Computed values

1. Rb2Ge2S5 (space group C2/c), (010) surface: r2SCAN E_surf 0.14 J m⁻²
2. Ba3In (space group P63/m, No. 176): PBEsol mean atomic volume 44.2 Å³/atom
3. Sn3SrTe4(111) surface (space group P4/mmm, No. 123): r2SCAN+rVV10 E_surf 0.35 J m⁻²
4. S3SeZn4 (space group P-43m, No. 215): r2SCAN r2SCAN electron-phonon coupling constant λ at a doping of 0.1 holes per atom 0.20, ω_log (r2SCAN, 0.1 holes/atom) 14.4 meV, Tc (anisotropic, r2SCAN, 0.1 holes/atom) 0.0 K, superconducting Tc at 0.1 holes/atom (r2SCAN) 0.0 K
5. BaNi4O8 (space group R-3m, No. 166): r2SCAN+U (remark: without LO-TO splitting) highest Γ-point phonon frequency 650 1/cm
6. Fe2Ge2Tb(102) surface (space group I4/mmm, No. 139): r2SCAN E_surf 1.45 J m⁻²
7. Ag2C2CaO6 (space group R-3, No. 148): optB86b-vdW mean atomic volume 12.5 Å³/atom
8. orthorhombic yttrium ultraphosphate: r2SCAN incompressibility 72 GPa